DFT results

With PBE, we obtain for ordered NiGe0.5Si0.5 (Pmn21, no. 31) a density of states within about 0.2 eV of the Fermi level of 0.276 states/eV per atom.

Calculations on the PtPdSi (100) surface (I-4m2, no. 119) (10.2 Å thick layer) with PBEsol yield a density of states within about 0.2 eV of the Fermi level of 0.366 states/eV per atom.

With PBE, we obtain for the B2 W0.5Mo0.5 (110) surface (Pm-3m, no. 221) (17.9 Å thick layer) a density of states within about 0.2 eV of the Fermi level of 0.641 states/eV per atom.

Calculations on Ga2AlPSb2 (P3m1, no. 156) with RPBE yield a density of states within about 0.2 eV of the Fermi level of 0.037 states/eV per atom.

With PBE, we obtain for the zinc-blende GdO (110) surface (5.7 Å thick layer) (remark: not the ground state; doubtful) a density of states within about 0.2 eV of the Fermi level of 0.972 states/eV per atom and a spin polarisation near the Fermi level of -23.09 %.

With PBE, we obtain for the Au2Ni3Sn2 (001) surface (C2/m, no. 12) (10.0 Å thick layer) a density of states within about 0.2 eV of the Fermi level of 0.742 states/eV per atom.

With PBE, we obtain for RhCo (R-3m) a density of states within about 0.2 eV of the Fermi level of 1.397 states/eV per atom, a mean Fermi velocity of 3.496 10⁵ m/s, a spin polarisation near the Fermi level of -40.12 % and a largest spin moment on one atom of 2.002 μB.

With LDA, we obtain for the ordered FeSe0.5Te0.5 (100) surface (Pmmn, no. 59) (3.9 Å thick layer) a density of states within about 0.2 eV of the Fermi level of 1.016 states/eV per atom, a spin polarisation near the Fermi level of -37.59 % and a largest spin moment on one atom of 1.004 μB.

Calculations on the Tl3Pb (0001) surface (P63/mmc, no. 194) (11.2 Å thick layer) with rev-vdW-DF2 (remark: doubtful) yield a density of states within about 0.2 eV of the Fermi level of 0.480 states/eV per atom.

Calculations on the CoCuSi4 (11-20) surface (R-3m, no. 166) (3.8 Å thick layer) with PBE yield a density of states within about 0.2 eV of the Fermi level of 0.355 states/eV per atom.

Calculations on the TaW (010) surface (Cmme, no. 67) (9.2 Å thick layer) with PBEsol yield a density of states within about 0.2 eV of the Fermi level of 0.774 states/eV per atom.

Calculations on a film with its surfaces parallel to the (001) planes of CaBi2 (thickness ≈ 9 Å) with PBEsol (remark: doubtful) yield a density of states within about 0.2 eV of the Fermi level of 0.466 states/eV per atom.

With PBEsol, we obtain for the (11-20) surface of MoP (P-6m2) (4.8 Å film) (remark: doubtful) a density of states within about 0.2 eV of the Fermi level of 0.404 states/eV per atom.

With LDA, we obtain for the (0001) surface of Fe3Ge (P63/mmc) (8.1 Å film) a density of states within about 0.2 eV of the Fermi level of 1.249 states/eV per atom, a spin polarisation near the Fermi level of 10.27 % and a largest spin moment on one atom of 1.796 μB.

Calculations on the Sn6Ge3PbSi2 (100) surface (C2, no. 5) (6.6 Å thick layer) with RPBE yield a density of states within about 0.2 eV of the Fermi level of 0.405 states/eV per atom.

With LDA, we obtain for 1T-TiSe2 (P-3m1, no. 164) a density of states within about 0.2 eV of the Fermi level of 0.327 states/eV per atom and a mean Fermi velocity of 4.268 10⁵ m/s.